DFT results

According to WC, MgCdZn2S4 (space group Amm2) (+1.2% biaxial strain in the (010) plane) has a computed band gap Eg of 1.89 eV.